Simulation summary

We ran HSE06 on r²SCAN geometries on Zn2SnO4 (P4122) with 6.25% Ti substitution for Zn (1.5×10²¹ cm⁻³) (neutral dopant in a periodic supercell, site coordinated by 6 O, undoped r2SCAN lattice parameters, site symmetry 2, without SOC) (remark: this method missed its lab check) and found that its computed shift in band-gap energy when the undoped host is given as many electrons, balanced by a uniform positive background charge is -0.165 eV, its absorption-edge blueshift for the pristine host with as many added electrons and a uniform compensating background is 1.274 eV, its electron optical effective mass (undoped host, same electron concentration, jellium background) is 0.440 m0 and its unscreened plasma frequency of the undoped host with the same number of electrons in a jellium background is 2.20 eV.

We ran LAK on r²SCAN geometries on α-Ga2O3 (R-3c) with F on 2.08% of the O sites (1.3×10²¹ cm⁻³) (periodic array of neutral dopants, at the undoped r2SCAN lattice, no spin-orbit coupling) (remark: the same calculation in HSE06 missed its lab check) and found that its computed shift in band-gap energy when the undoped host is given as many electrons, balanced by a uniform positive background charge is -0.014 eV, its electron optical effective mass (undoped host, same electron concentration, jellium background) is 0.438 m0 and its unscreened plasma frequency of the undoped host with the same number of electrons in a jellium background is 2.02 eV.

We ran HSE06 on r²SCAN geometries on GaAlAs2 (P-4m2) with Te on 6.25% of the As sites (1.4×10²¹ cm⁻³) (ordered alloy, periodic array of neutral dopants, at the undoped r2SCAN lattice, no spin-orbit coupling) (remark: this method missed its lab check) and found that its computed shift in band-gap energy when the undoped host is given as many electrons, balanced by a uniform positive background charge is -0.018 eV.

We ran TASK on r²SCAN geometries on ZnSe (F-43m) with Cl on 1.56% of the Se sites (3.4×10²⁰ cm⁻³) (periodic array of neutral dopants, at the undoped r2SCAN lattice, no spin-orbit coupling) (remark: the same calculation in HSE06 missed its lab check) and found that its computed shift in band-gap energy when the undoped host is given as many electrons, balanced by a uniform positive background charge is -0.018 eV, its absorption-edge blueshift for the pristine host with as many added electrons and a uniform compensating background is 0.831 eV, its electron optical effective mass (undoped host, same electron concentration, jellium background) is 0.320 m0 and its unscreened plasma frequency of the undoped host with the same number of electrons in a jellium background is 1.22 eV.

When HfS2 in space group P-3m1 doped to 1.7×10²¹ cm⁻³ with Br on the S sublattice (5.56% of sites) (bulk layered structure, periodically repeated neutral impurities, r2SCAN+rVV10 lattice of the pure host, spin-orbit coupling not included) is calculated with TASK on r²SCAN+rVV10 geometries (remark: the same calculation in HSE06 missed its lab check), the computed shift in band-gap energy when the undoped host is given as many electrons, balanced by a uniform positive background charge is 0.007 eV, the electron optical effective mass (undoped host, same electron concentration, jellium background) is 0.726 m0 and the unscreened plasma frequency of the undoped host with the same number of electrons in a jellium background is 1.77 eV.

We ran r²SCAN on ZnSe (F-43m) at a substitutional Li doping level of 3.4×10²⁰ cm⁻³ (Zn-site dopant fraction x = 1.56%) (neutral dopants on a regular lattice, r2SCAN cell of the dopant-free crystal, SOC off) (remark: the same calculation in HSE06 missed its lab check) and found that its computed carrier-induced bandgap shift at matched hole density (undoped host, uniform neutralising background) is 0.009 eV, its increase in the optical gap ΔEg,opt (undoped host, equal hole density in jellium) is 0.195 eV, its hole effective mass from the plasma frequency (undoped host in jellium, same p) is 0.682 m0 and its unscreened plasma frequency ħω_p (undoped host, same hole density, compensating jellium) is 0.833 eV.

When AlP (F-43m) with a substitutional carbon concentration of 1.5×10²¹ cm⁻³ (6.25% of the phosphorus sublattice) (neutral dopants on a regular lattice, r2SCAN cell of the dopant-free crystal, SOC off) is calculated with r²SCAN (remark: the same calculation in HSE06 missed its lab check), the computed carrier-induced bandgap shift at matched hole density (undoped host, uniform neutralising background) is 0.053 eV, the hole effective mass from the plasma frequency (undoped host in jellium, same p) is 0.672 m0 and the unscreened plasma frequency ħω_p (undoped host, same hole density, compensating jellium) is 1.77 eV.

When InSb (F-43m) at a substitutional Si doping level of 4.5×10²⁰ cm⁻³ (In-site dopant fraction x = 3.12%) (neutral dopant repeated periodically, cell clamped at the dopant-free r2SCAN+rVV10 lattice, SO coupling ignored) is calculated with TASK on r²SCAN geometries (remark: the same calculation in HSE06 missed its lab check), the computed shift in band-gap energy when the undoped host is given as many electrons, balanced by a uniform positive background charge is -0.009 eV.

We ran LAK on r²SCAN geometries on Fd-3m Ge_(1−x)Cd_x with x = 1.56% (6.8×10²⁰ substitutional Cd atoms per cm³) (periodic charge-neutral doping, pristine r2SCAN lattice constants, SOC not included, using the L-valley conduction band edge) (remark: the same calculation in HSE06 missed its lab check) and found that its computed carrier-induced bandgap shift at matched hole density (undoped host, uniform neutralising background) is 0.007 eV, its increase in the optical gap ΔEg,opt (undoped host, equal hole density in jellium) is 0.859 eV, its hole effective mass from the plasma frequency (undoped host in jellium, same p) is 0.329 m0 and its unscreened plasma frequency ħω_p (undoped host, same hole density, compensating jellium) is 2.39 eV.

We ran r²SCAN on BAs (F-43m) with Ge on 1.56% of the As sites (5.7×10²⁰ cm⁻³) (periodic array of neutral dopants, at the undoped r2SCAN lattice, no spin-orbit coupling) (remark: the same calculation in HSE06 missed its lab check) and found that its computed carrier-induced bandgap shift at matched hole density (undoped host, uniform neutralising background) is 0.009 eV, its hole effective mass from the plasma frequency (undoped host in jellium, same p) is 0.327 m0 and its unscreened plasma frequency ħω_p (undoped host, same hole density, compensating jellium) is 1.55 eV.

We ran HSE06 on r²SCAN geometries on the P-4m2 phase of Si3Ge with bismuth substituted for 3.12% of its germanium atoms (3.8×10²⁰ dopants per cm³) (atomically ordered alloy, neutral dopants on a regular lattice, r2SCAN cell of the dopant-free crystal, SOC off) (remark: this method missed its lab check) and found that its computed shift in band-gap energy when the undoped host is given as many electrons, balanced by a uniform positive background charge is -0.017 eV.

When the P42/mnm phase of SnO2 in which iodine substitutes for 1.04% of the oxygen atoms (5.7×10²⁰ dopants per cm³) (neutral dopants repeated periodically, r2SCAN lattice constants of the undoped host, site symmetry m (Cs), SOC neglected) is calculated with TASK on r²SCAN geometries (remark: the same calculation in HSE06 missed its lab check; another form is close in energy, and other methods may prefer it), the computed shift in band-gap energy when the undoped host is given as many electrons, balanced by a uniform positive background charge is -0.010 eV, the absorption-edge blueshift for the pristine host with as many added electrons and a uniform compensating background is 0.949 eV, the electron optical effective mass (undoped host, same electron concentration, jellium background) is 0.357 m0 and the unscreened plasma frequency of the undoped host with the same number of electrons in a jellium background is 1.49 eV.

We ran TASK on r²SCAN+rVV10 geometries on 2H-phase MoTe2 (P63/mmc) with 4.17% V-for-Mo substitution (dopant concentration 5.4×10²⁰ cm⁻³) (bulk layered structure, periodically repeated neutral impurities, r2SCAN+rVV10 lattice of the pure host, spin-orbit coupling not included) (remark: the same calculation in HSE06 missed its lab check) and found that its computed carrier-induced bandgap shift at matched hole density (undoped host, uniform neutralising background) is 0.003 eV.

When wurtzite-structure CdS (P6₃mc) with an Cl concentration of 1.2×10²¹ cm⁻³, i.e. 6.25% of the S replaced (neutral dopant repeated periodically, cell clamped at the dopant-free r2SCAN+rVV10 lattice, SO coupling ignored) is calculated with LAK on r²SCAN geometries (remark: the same calculation in HSE06 missed its lab check), the computed shift in band-gap energy when the undoped host is given as many electrons, balanced by a uniform positive background charge is -0.003 eV, the absorption-edge blueshift for the pristine host with as many added electrons and a uniform compensating background is 1.518 eV, the electron optical effective mass (undoped host, same electron concentration, jellium background) is 0.509 m0 and the unscreened plasma frequency of the undoped host with the same number of electrons in a jellium background is 1.84 eV.

When MgZnO2 (Pmc21) with F on 6.25% of the O sites (2.6×10²¹ cm⁻³) (ordered alloy, periodic array of neutral dopants, site beside 2 Mg and 2 Zn, at the undoped r2SCAN lattice, site symmetry m, no spin-orbit coupling) is calculated with TASK on r²SCAN geometries (remark: the same calculation in HSE06 missed its lab check; another form is close in energy, and other methods may prefer it), the computed shift in band-gap energy when the undoped host is given as many electrons, balanced by a uniform positive background charge is -0.184 eV, the absorption-edge blueshift for the pristine host with as many added electrons and a uniform compensating background is 1.350 eV, the electron optical effective mass (undoped host, same electron concentration, jellium background) is 0.593 m0 and the unscreened plasma frequency of the undoped host with the same number of electrons in a jellium background is 2.48 eV.

We ran TASK on r²SCAN geometries on Fd-3m diamond doped to a level of 5.5×10²¹/cm³ by replacing 3.12% of its C with Al (neutral dopants on a regular lattice, r2SCAN cell of the dopant-free crystal, SOC off) (remark: the same calculation in HSE06 missed its lab check) and found that its computed carrier-induced bandgap shift at matched hole density (undoped host, uniform neutralising background) is 0.052 eV, its hole effective mass from the plasma frequency (undoped host in jellium, same p) is 0.500 m0 and its unscreened plasma frequency ħω_p (undoped host, same hole density, compensating jellium) is 3.91 eV.

We ran TASK on r²SCAN geometries on ZnSe (F-43m) at a substitutional I doping level of 3.4×10²⁰ cm⁻³ (Se-site dopant fraction x = 1.56%) (neutral dopants on a regular lattice, r2SCAN cell of the dopant-free crystal, SOC off) (remark: the same calculation in HSE06 missed its lab check) and found that its computed shift in band-gap energy when the undoped host is given as many electrons, balanced by a uniform positive background charge is -0.018 eV, its absorption-edge blueshift for the pristine host with as many added electrons and a uniform compensating background is 0.831 eV, its electron optical effective mass (undoped host, same electron concentration, jellium background) is 0.320 m0 and its unscreened plasma frequency of the undoped host with the same number of electrons in a jellium background is 1.22 eV.

We ran r²SCAN on AlP (F-43m) with Si on 3.12% of the Al sites (7.6×10²⁰ cm⁻³) (periodic array of neutral dopants, at the undoped r2SCAN lattice, no spin-orbit coupling) (remark: the same calculation in HSE06 missed its lab check) and found that its computed shift in band-gap energy when the undoped host is given as many electrons, balanced by a uniform positive background charge is -0.011 eV, its electron optical effective mass (undoped host, same electron concentration, jellium background) is 0.421 m0 and its unscreened plasma frequency of the undoped host with the same number of electrons in a jellium background is 1.58 eV.